DFT results

the reaction Ru(acac)3* → Ru(CH3C(O)CHC(CH2)O)(acac)2* + H* on Ru(0001) precovered with 13.2 Al per nm² (1.59 nm² cell, acac: acetylacetonate) was studied in rev-vdW-DF2 (remark: the surface itself rearranges; the search may have missed a lower arrangement of the layer), where its ZPE correction to Ea,fwd equals -0.18 eV. Within r²SCAN, an O vacancy near the interface of HfO2 on Ge(001) (2.4 Å into the amorphous HfO2 from interface 1, the upper (001) face of Ge against HfO2, total charge +1, reaction: H in the O vacancy → the vacancy + H on a nearby anion) (remark: one path at one site in one model; more than one step, with one saddle converged; only H's modes are counted; not checked against measurements) is found to have a ΔZPE of the forward barrier for H of -0.071 eV, a change in forward barrier height due to zero-point energy, deuterated of -0.050 eV, a zero-point contribution to the barrier of the back reaction with hydrogen of -0.171 eV, a zero-point energy correction to the reverse barrier for deuterium of -0.121 eV, a zero-point vibrational energy (ZPVE) correction to the energy of reaction, with H of 0.099 eV and a ΔZPE of reaction for D of 0.070 eV. Within r²SCAN, O vacancy in the vicinity of the a-InGaZnO4/a-SiO2 interface (model no. 2) (1.8 Å into the amorphous SiO2 from interface 1, total charge 0, reaction: among the atoms of Si-Si + NH3, a step that breaks Si-H and N-H and forms Si-H and N-H) (remark: one path at one site in one model; a more direct path may be much lower; more than one step, with one saddle converged; only one step of a longer route, starting from an intermediate; only H's modes are counted, with one too many at the saddle; not checked against measurements) is found to have a ΔZPE of the forward barrier for H of 0.085 eV, a change in forward barrier height due to zero-point energy, deuterated of 0.060 eV, a zero-point contribution to the barrier of the back reaction with hydrogen of 0.081 eV, a zero-point energy correction to the reverse barrier for deuterium of 0.058 eV, a zero-point vibrational energy (ZPVE) correction to the energy of reaction, with H of 0.004 eV and a ΔZPE of reaction for D of 0.003 eV. Within r²SCAN, a Si dangling bond (backed by three O) near the interface of SiO2 on Si(001) (3.1 Å into the amorphous SiO2 from interface 1, total charge 0, reaction: Si• + HF → Si-F + H) (remark: one path at one site in one model; the products have a lower arrangement; only H's modes are counted, with one too many at the saddle; not checked against measurements) is found to have a ΔZPE of the forward barrier for H of -0.167 eV, a change in forward barrier height due to zero-point energy, deuterated of -0.118 eV, a zero-point contribution to the barrier of the back reaction with hydrogen of 0.107 eV, a zero-point energy correction to the reverse barrier for deuterium of 0.076 eV, a zero-point vibrational energy (ZPVE) correction to the energy of reaction, with H of -0.274 eV and a ΔZPE of reaction for D of -0.194 eV. three-coordinated Si bonded to one Ge, one O and one Si near the interface of HfO2/SiO2 on Si0.5Ge0.5(001) biaxially strained to Si (0.4 Å into the Si0.5Ge0.5 from interface 4, the lower (001) face of Si0.5Ge0.5 against SiO2, total charge 0, reaction: Si• + H2O → Si-OH + H) was studied in r²SCAN (remark: one path at one site in one model; the released atom ends up bonded, not free; more than one step, with one saddle converged; only H's modes are counted; not checked against measurements), where its ΔZPE of the forward barrier for H equals -0.219 eV, its change in forward barrier height due to zero-point energy, deuterated equals -0.155 eV, its zero-point contribution to the barrier of the back reaction with hydrogen equals -0.124 eV, its zero-point energy correction to the reverse barrier for deuterium equals -0.088 eV, its zero-point vibrational energy (ZPVE) correction to the energy of reaction, with H equals -0.096 eV and its ΔZPE of reaction for D equals -0.068 eV. an O vacancy near the interface of orthorhombic HfO2(100) on amorphous SiO2 (0.3 Å into the orthorhombic HfO2 from interface 1, total charge 0, reaction: the O vacancy + H2 → 2 H on its cations) was studied in r²SCAN (remark: one path at one site in one model; the bonds that change differ from those named; only H's modes are counted; not checked against measurements), where its ΔZPE of the forward barrier for H equals 0.013 eV, its change in forward barrier height due to zero-point energy, deuterated equals 0.010 eV, its zero-point contribution to the barrier of the back reaction with hydrogen equals -0.113 eV, its zero-point energy correction to the reverse barrier for deuterium equals -0.080 eV, its zero-point vibrational energy (ZPVE) correction to the energy of reaction, with H equals 0.127 eV and its ΔZPE of reaction for D equals 0.090 eV. Within r²SCAN, a Si dangling bond (backed by two Si and one O) near the interface of HfSiO4 on Si(001) (0.6 Å into the Si from interface 2, the lower (001) face of Si against HfSiO4, total charge 0, reaction: Si-Cl + H2O → Si-OH + HCl) (remark: one path at one site in one model; more than one step, with one saddle converged; only H's modes are counted, with one too many at the saddle; not checked against measurements) is found to have a ΔZPE of the forward barrier for H of -0.118 eV, a change in forward barrier height due to zero-point energy, deuterated of -0.084 eV, a zero-point contribution to the barrier of the back reaction with hydrogen of -0.023 eV, a zero-point energy correction to the reverse barrier for deuterium of -0.016 eV, a zero-point vibrational energy (ZPVE) correction to the energy of reaction, with H of -0.096 eV and a ΔZPE of reaction for D of -0.068 eV. a Ga DB backed by three N atoms near the interface of SiO2 with the polar faces of GaN (0.7 Å into the GaN from interface 1, the Ga face, (0001), of GaN against SiO2, total charge 0, reaction: Ga• + HCl → Ga-Cl + H) was studied in r²SCAN (remark: one path at one site in one model; the released atom ends up bonded, not free; an end point may not be fully relaxed; more than one step, with one saddle converged; the path dips below its start; only H's modes are counted, with one too many at the saddle; not checked against measurements), where its ΔZPE of the forward barrier for H equals -0.057 eV, its change in forward barrier height due to zero-point energy, deuterated equals -0.040 eV, its zero-point contribution to the barrier of the back reaction with hydrogen equals 0.020 eV, its zero-point energy correction to the reverse barrier for deuterium equals 0.014 eV, its zero-point vibrational energy (ZPVE) correction to the energy of reaction, with H equals -0.077 eV and its ΔZPE of reaction for D equals -0.054 eV.